According to r2SCAN+rVV10, tetragonal SnZrBa (#129) has a magnetic moment of 0.00 μ_B/atom. According to r2SCAN+rVV10, tetragonal Cu17Na2 (#129) has a magnetic moment of 0.00 μ_B/atom. At the r2SCAN meta-GGA level, rhombohedral V2Ba3O8 (#166) shows a magnetic moment of 0.00 μ_B/atom. According to r2SCAN+rVV10, Rb2Ga7Te (R-3m) has a magnetic moment of 0.00 μ_B/atom. At the r2SCAN meta-GGA level, tetragonal TaSnAlO6 (#102) shows a magnetic moment of 0.00 μ_B/atom. According to HSE06 hybrid DFT, rhombohedral Cs3Ge3As (#160) has a magnetic moment of 0.00 μ_B/atom. According to r2SCAN meta-GGA, rhombohedral IrBi12Y3O24 (#148) has a magnetic moment of 0.00 μ_B/atom. At the r2SCAN meta-GGA level, triclinic ReTi2Cu6Cs3Te4Se8 (#1) shows a magnetic moment of 0.00 μ_B/atom.